DFT results

| Compound | Symmetry | Case | observed | Theory | Remark | Result |
|---|---|---|---|---|---|---|
| ordered InP0.6As0.4 | Cm | neutral P vacancy (site 1 of 2), 30-atom cell | - | DFT-r2SCAN | doubtful: the moment doesn't fit the electron count, so bands are partly filled on this k-mesh | total spin moment per cell 0.885 Bohr magnetons; largest local spin magnetic moment μ_spin 0.100 Bohr magnetons |
| In3P2As (11-20) | P3m1 | 8.3 Å film | - | DFT-HSE06 | - | theoretical band gap 1.9 eV |
| NiFe (11-20) | P-6m2 | 8.6 Å film | - | DFT-PBEsol | - | mean nearest-neighbour distance 2.420 Å; slab thickness d between the centres of the outermost atoms 7.361 Å; smallest interatomic separation 2.404 Å |
| ZrSnS4 | P-3m1 | vanadium substitutional on Zr, 1 in 4 | - | rVV10 | - | total spin moment per cell 1 Bohr magnetons; largest local spin magnetic moment μ_spin 0.998 Bohr magnetons |
| CuPt-ordered GaP0.5As0.5 | - | - | GaP0.5As0.5 (alloy, F-43m): smallest direct gap 2.04 eV (polycrystal, 1e+17 carriers per cm³, 300 K, electroreflectance) | HSE06@PBE | - | theoretical min. direct gap 1.474 eV |
| MgLiBi | F-43m | - | - | PET-OMat-S (machine-learned potential) | - | formation energy from the elements -0.3 eV per atom |
| Mg2SnSiN4 | I-4 | neutral Mg-on-Sn antisite, 32-atom cell | - | DFT-PBEsol | - | total spin moment per cell 2.001 Bohr magnetons; largest local spin magnetic moment μ_spin 0.216 Bohr magnetons |
| scheelite SrWO4 | I41/a | N substituting for O, 1 in 16 | - | vdW-DF-C09 | - | total spin moment per cell 1 Bohr magnetons; largest local spin magnetic moment μ_spin 0.725 Bohr magnetons |
| InGaAlP3 | Imm2 | (010) surface, 7.9 Å film | - | DFT-r2SCAN | - | electron affinity χ 4.1 eV |
| vanadium(III) nitride | P6_3/mmc | - | - | DFT (LDA) | - | near-Fermi-level density of states (DOS, window half-width ≈ 0.4 eV) 0.441 states/eV per atom |
| beryllium (11-20) | P6_3/mmc | 3.4 Å film | Be (hcp, P63/mmc): mean surface energy 1 J/m² | DFT-PBEsol | doubtful: it includes the strain energy of another functional's geometry | E_surf 2.3 J/m2 |
| Ti2AgCu (110) | P4mm | 4.5 Å film | - | PET-OMAD-S (machine-learned potential) | - | E_surf 1.8 J/m2 |
| W2S2SeTe | P3m1 | Mo substitutional on W (next to 3 S and 3 Te), 1 in 8 | - | r²SCAN+rVV10 | doubtful: it includes the strain energy of another functional's geometry | energy of substitution -0.5 eV |
| wurtzite zinc monosulfide (10-10) | P6_3mc | 6.6 Å film | bulk ZnS (2H, P63mc): band gap 3.91 eV (2 K, gap at Gamma) | PBE0@PBE | - | theoretical band gap 4.3 eV |
| Li2BaGa2 | I4/mmm | (100) surface, 9.9 Å film | - | DFT-PBEsol | - | near-Fermi-level density of states (DOS, window half-width ≈ 0.2 eV) 0.459 states/eV per atom |
| Pt4Pd | C2/m | - | - | PET-MAD-S 1.6 (machine-learned potential) | - | G_Hill 33.94 GPa; VRH-averaged elastic modulus E 96.47 GPa |
| ZrTiGe2Si2 | C2 | (100) surface, 6.5 Å film | - | DFT-PBEsol | - | E_surf 1.7 J/m2 |
| TaNb3CN3 | Pmm2 | - | - | SevenNet-0 (machine-learned potential) | - | G_Hill 144.4 GPa; VRH-averaged elastic modulus E 374.3 GPa |
| TiSnS3Se | P3m1 | neutral S-on-Sn antisite, 24-atom cell, from the pure elements | - | PBE+D3(BJ) | - | E_form 2.5 eV |
| InGa2AlO6 | R3 | Cd substituting for In, 1 in 4 | - | DFT-PBE | - | unit-cell parameter a 5.140 Å; unit-cell edge length c 13.84 Å; ⟨d_NN⟩ (dopant site, 6-fold coordination) 2.276 Å; change in average atomic volume 0.488 % |
| LaSbTe (100) | P4/nmm | 4.4 Å film | - | DFT-PBE | - | theoretical band gap 0.2 eV |
| Sc5Al2N7 | C2/m | neutral Sc vacancy (site 2 of 3), 42-atom cell | - | DFT-HSE06 | doubtful | total spin moment per cell 0.500 Bohr magnetons; largest local spin magnetic moment μ_spin 0.237 Bohr magnetons |
| β-tin elemental silicon (001) | I4_1/amd | 22.4 Å film | Si (Fd-3m): surface energy 1.24 J/m² | DFT-PBE | doubtful: it includes the strain energy of another functional's geometry | E_surf 1.0 J/m2 |
| BiSbTe3 | P21/m | - | - | PBE+D3(BJ) | - | mean atomic volume 32 A^3/atom |
| BiFe2AlO6 | R3 | - | - | r²SCAN+rVV10 | - | largest local spin magnetic moment μ_spin 3.760 Bohr magnetons |
| PbCdSSe (11-20) | P3m1 | 6.1 Å film | - | DFT-r2SCAN | - | E_surf 0.4 J/m2 |
| tungsten monophosphide (100) | I4_1md | 9.6 Å film | - | DFT-r2SCAN | doubtful: it includes the strain energy of another functional's geometry | E_surf 2.4 J/m2 |
| InGa2AsSb2 (11-20) | P3m1 | 4.3 Å film | - | PBE+D4 | - | VBM depth below vacuum 4.8 eV |
| Ir2Ni | - | film, in (0001) orientation,, about 13 Å thick ({111} on the underlying cubic axes), with Pd for the outermost Ir | - | DFT-PBEsol | - | net spin moment 0.2 μ_B/atom |
| W2MoSi6 (100) | Fmmm | 9.1 Å film | - | SevenNet-0 (machine-learned potential) | - | E_surf 1.3 J/m2 |
| LaRh2B2C | I4/mmm | Ce substitutional on La, 1 in 5 | - | DFT-PBEsol | - | unit-cell parameter a 3.839 Å; unit-cell edge length c 10.25 Å; ⟨d_NN⟩ (dopant site, 4-fold coordination) 2.633 Å; change in average atomic volume -0.742 % |
| Si3Sn2Ge | Cm | - | - | DFT-PBE | - | mean atomic volume 26 A^3/atom |